Calculated properties

Q: What does r2SCAN give for Ta migration by the interstitial mechanism in HfSiO4 in I41/amd (zircon-type, charge +2, unpaired electrons: 1)?
A: The barrier to migration in the [0 0 1] direction is 0.28 eV and the upper bound on the 3D migration barrier is 2.53 eV.

Q: What does r2SCAN give for migration of the Zn interstitial in MoS₂ (bulk 2H, charge state 0) (remark: this method missed its lab check)?
A: The migration barrier in the (0 0 1) plane is 0.96 eV.